Computed values

With DFT-LDA, we obtain for CsOsF6 (space group R-3m) (remark: doubtful) a reciprocal of the direction-averaged inverse hole effective mass of 7.991 m_0.
With rev-vdW-DF2, we obtain for ZrPt2Se6 (space group C2/m) (remark: doubtful: the gap is so narrow that the bands may be inverted) a reciprocal of the direction-averaged inverse hole effective mass of 0.528 m_0.
Calculations on BaLi2O2 (space group I41/amd) with rSCAN yield a reciprocal of the direction-averaged inverse hole effective mass of 1.148 m_0.
Calculations on C5FeO5 (space group C2/c) (pressure: 8 GPa) with optB86b-vdW (remark: doubtful) yield a reciprocal of the direction-averaged inverse hole effective mass of 3.068 m_0.